ScZrSnC (P6̄m2) by HSE03 → electronic DOS in a window of about ±0.2 eV centered on the Fermi energy 0.293 states/eV per atom
Zn₂SnSiP₄ (I4̄), Pb dopant on a Si site (PbSi), 1 out of 5 by hybrid DFT (HSE06) → calculated largest spacing between adjacent energy levels near the Fermi level 1.972 eV, calculated HOMO-LUMO gap 1.972 eV
Hf4ZrSe6Te4 (P3m1), Sb substituting for Te (site 2 of 4), 1 in 12 by r²SCAN+D3(BJ) → substitution energy E_sub 1.64 eV
NiAu2Sb6 (P-31m), (11-20) surface, 13.6 Å film by DFT (r2SCAN) → electronic DOS in a window of about ±0.2 eV centered on the Fermi energy 0.452 states/eV per atom
Mo4Pt3Ag (Cmm2), neutral Mo-on-Ag antisite, 32-atom cell by DFT (PBEsol) → electronic DOS in a window of about ±0.4 eV centered on the Fermi energy 0.638 states/eV per atom
Na₃CrO₄, (100)-oriented slab, thickness: approx. 10 Å, indexing: ordered cell by DFT (r2SCAN) → net spin moment 0.12 μB per atom
Sc₅Pd₄Au (P4/mmm), neutral Pd-site vacancy (VPd) (site 1 of 2), 40-site supercell, all Δμ = 0 relative to the elemental phases by PET-MAD-S 1.6 (machine-learned potential) → formation energy E_f 2.52 eV
Ru₁₁Rh₃ (P3m1) by rev-vdW-DF2 (remark: doubtful: it includes the strain energy of another functional's geometry) → ΔE_f 0.00 eV atom⁻¹